1. amorphous TiO2, reaction Ti-O + H2S → Ti-SH + H-O of one molecule with one Ti-O bond, at one 2.08 Å bond picked for a low transition state and for a low product, with the attacked Ti bonded to 5 O, and the leaving O to 2 Ti at an angle of 143° to the bond, with the molecule beside it, before it reacts: r²SCAN+rVV10 (remark: a learned potential made the glass; other bonds change too) interatomic distance from the attacked Ti center to the leaving-group O 2.10 Å, Ti–S distance (attacked atom to the molecule's S) 3.38 Å, distance between the S of the molecule and the transferred H 1.35 Å, d(O_leaving–H_transferred) 2.82 Å